Computed values

N_Se (site 3 of 5) in NbW3Se5Te3 (space group P3m1, No. 156) (1 in 15) was studied in r²SCAN+rVV10, where its lattice constant a equals 3.373 Å, its lattice constant c equals 27.36 Å, its mean distance from the doped site to its 3 nearest neighbours equals 2.010 Å and its change in volume per atom equals -1.251 %. Within r²SCAN+rVV10, neutral Fe_Zn in ZnFePO5 (space group P-1, No. 2) (32-atom cell) is found to have a net spin moment of the cell of 4 μB and a largest spin moment on one atom of 3.929 μB. The (010) surface plane of InSn5 (space group Cmmm, No. 65) (21.6 Å film) was studied in PBEsol (remark: doubtful), where its density of states within about 0.2 eV of the Fermi level equals 0.548 states/eV per atom. Within r²SCAN+D3(BJ), Sb4O2S2TeSe (space group Cm) is found to have a formation energy of -0.68 eV/atom. Te_S in FrNa2AsS4 (space group I-42m, No. 121) (1 in 16) was studied in r²SCAN+D3(BJ)-ATM (remark: doubtful: it includes the strain energy of another functional's geometry), where its substitution energy equals 0.88 eV. Within r²SCAN+D3(BJ), neutral Mg_i in Mg3CdSn2O6 (space group Pm, No. 6) (24-atom cell) is found to have a calculated gap between filled and empty levels of 0.629 eV. Within HSE06, the (100) surface plane of V2Co2Au (space group P4/mbm, No. 127) (13.6 Å film) is found to have a density of states within about 0.2 eV of the Fermi level of 0.546 states/eV per atom. Within PBEsol, the (110) surface plane of γ-BeCu (15.1 Å film) is found to have a surface energy of 2.09 J/m2. Within r²SCAN+rVV10, the (100) surface plane of IrPTe (space group Pmn21, No. 31) (9.6 Å film) is found to have a work function of 4.95 eV. Within LDA, Ag_Mg (next to 8 Mg and 6 Zn) in Mg4Zn3 (space group R-3, No. 148) (1 in 16) (remark: doubtful: it includes the strain energy of another functional's geometry) is found to have a substitution energy of -0.68 eV. Within optPBE-vdW, Sr2HfS4 (space group Pbam, No. 55) (remark: doubtful: it includes the strain energy of another functional's geometry) is found to have a formation energy of -2.11 eV/atom. Within PBEsol, rubidium iron molybdate (RbFeMo2O8) (space group P-3, No. 147) (remark: not the ground state) is found to have a calculated band gap of 0.86 eV. Fe6Co5NiPt2 (space group Amm2) was studied in PBEsol, where its density of states within about 0.4 eV of the Fermi level equals 0.995 states/eV per atom, its spin polarisation near the Fermi level equals -52.78 %, its largest spin moment on one atom equals 2.775 μB and its energy of mixing from Fe3Co3Pt and Fe3Ni3Pt in the I4mm structure equals 14.83 meV/atom. Within r²SCAN, BaAg2GeSe4 (space group I-42m, No. 121) is found to have a calculated band gap of 0.36 eV. As measured, BaAg2GeSe4 (orthorhombic, I222) has a band gap of 1.57 eV. Within r²SCAN, the (100) surface plane of Hf2Nb3C2N3 (space group C2/m, No. 12) (18.4 Å film) is found to have a work function of 4.61 eV. NiCuZnAl (space group F-43m, No. 216) was studied in PET-OMat-S (machine-learned potential), where its volume equals 12.5 Å³/atom.